According to r²SCAN shifted to the HSE06 gap, AgF4K3 in #139 has an absorption threshold for vertical transitions at α = 1 μm⁻¹ of 5.18 eV, a theoretical absorption onset relative to the band gap of 0.80 eV, an absorption threshold for vertical transitions at α = 10 μm⁻¹ of 6.70 eV, an optical absorption coefficient for vertical transitions at a wavelength of 589 nm of 0.00 per μm and a η_max of an ideal 0.5 μm thick solar cell (direct transitions only) of 0.0 %.

According to r²SCAN+rVV10 shifted to the HSE06 gap, Br3CsKLi in #63 has an absorption threshold for vertical transitions at α = 1 μm⁻¹ of 5.73 eV, a theoretical absorption onset relative to the band gap of 0.09 eV, an absorption threshold for vertical transitions at α = 10 μm⁻¹ of 6.55 eV, an optical absorption coefficient for vertical transitions at a wavelength of 589 nm of 0.00 per μm and a η_max of an ideal 0.5 μm thick solar cell (direct transitions only) of 0.0 %.

At the r²SCAN shifted to the HSE06 gap level, C4Cd3O12Sr in #155 shows an absorption threshold for vertical transitions at α = 1 μm⁻¹ of 6.05 eV, a theoretical absorption onset relative to the band gap of 0.98 eV, an absorption threshold for vertical transitions at α = 10 μm⁻¹ of 6.92 eV, an optical absorption coefficient for vertical transitions at a wavelength of 589 nm of 0.00 per μm and a η_max of an ideal 0.5 μm thick solar cell (direct transitions only) of 0.0 %.

According to r²SCAN shifted to the HSE06 gap, Li14Mn2S9 in #147 has an absorption threshold for vertical transitions at α = 1 μm⁻¹ of 4.14 eV, a theoretical absorption onset relative to the band gap of 0.31 eV, an absorption threshold for vertical transitions at α = 10 μm⁻¹ of 5.28 eV, an optical absorption coefficient for vertical transitions at a wavelength of 589 nm of 0.00 per μm and a η_max of an ideal 0.5 μm thick solar cell (direct transitions only) of 0.0 %.